Calculated properties

formula, symmetry, case, method, remark, result, experimental value
aluminium nitride (AlN), P-6m2, -, r²SCAN, -, computed bandgap energy 2.16 eV, "AlN (adamantine, P63mc): band gap = 6.2 eV (300 K)"
MgZnGe2O6, R3, "+4.5% biaxial strain in the (0001) plane, other dimensions held", GGA-PBEsol, -, average nearest-neighbour interatomic distance 1.963 Å; smallest first-neighbour distance of zinc 2.029 Å; maximum first-shell bond length around zinc 2.029 Å, -
In2AlSb3, Cm, -, PET-OMat-S (machine-learned potential), -, average volume per atom 34.2 Å^3/atom, -
HfWO5, I4mm, -, GGA-PBE, -, E_form -2.62 eV/atom, -
Zn4Sn2SiGeO12, R3, -, HSE06@PBE, -, "computed direct gap Eg,dir 3.273 eV", -
PtNiGeSi, Pm, ε_biax = -2% in the (010) plane, GGA-PBE, -, density of states within about 0.2 eV of the Fermi energy 0.352 states/eV per atom; strain-induced change in total energy 7.150 meV/atom; direction-averaged in-plane stress σip (positive for tension) -4.041 GPa, -
TaVN, P4/nmm, -, GGA-PBEsol, -, ρ 11.96 g cm⁻³; average nearest-neighbour interatomic distance 2.108 Å; lattice parameter along the a axis 3.044 Å; cell parameter along the c axis 7.366 Å; first-shell ⟨d⟩ at the V site 2.076 Å, -
Mg2CdZn3O6, Cm, -, GGA-PBEsol, -, electron effective mass m* 0.20 m_e, -
Ba4PdO6, R-3c, ε_biax = +0.8% in the (10-10) plane, LAK, -, computed bandgap energy 1.64 eV, -
SrH4O3, Pmc2_1, ε_biax = -1.6% in the (100) plane, PBE+D3(BJ), -, average volume per atom 9.1 Å^3/atom, -
monoclinic hafnium dioxide, -, ε_biax = +1.5% in the (001) plane, PET-OMat-S (machine-learned potential), -, strain-induced change in total energy 6.287 meV/atom; direction-averaged in-plane stress σip (positive for tension) 5.733 GPa, -
V2TaAsS6, Cm, -, r²SCAN, doubtful: the gap is so narrow that the bands may be crossed or inverted, "computed direct gap Eg,dir 0.185 eV", -
Bi3SbTe6, Pm, -2.4% axial strain in the [100] direction, GFN1-xTB (tight binding), -, average volume per atom 30.1 Å^3/atom, -
LiAuO, Fddd, at 10 GPa, HSE06@PBE, -, computed bandgap energy 0.52 eV, -
Li2MgSb, P4/mmm, constrained to the Li2MgBi lattice, PET-OMAD-S (machine-learned potential), -, "C44 22.01 GPa; Poisson's ratio from the Hill-averaged bulk and shear moduli 0.144; speed of sound (longitudinal, polycrystalline) 4.492 km/s; S-wave velocity of the polycrystalline material 2.898 km/s; Debye temperature derived from elastic moduli 346.0 K", -
Pb4SSe3, I4/mmm, -, GGA-PBE, doubtful: the gap is so narrow that the bands may be inverted, direction-averaged hole mass mh (harmonic mean) 0.098 m_e, -